Simulation summary

With r2SCAN, we obtain for CuPt2SrSi2 (space group P-3m1) a nearest neighbours (Pt–Si) of 2.40 Å, a nearest neighbours (Pt–Cu) of 2.72 Å and a nearest neighbours (Sr–Si) of 3.36 Å.

With r²SCAN shifted to the HSE06 gap, we obtain for GdH3 (space group P63/mmc) a calculated onset above band gap of 2.01 eV, an onset of direct absorption at 10 per μm of 2.56 eV, a direct absorption at 589 nm of 0.19 per μm and an efficiency of an ideal solar cell 0.5 μm thick by direct absorption of 0.2 %.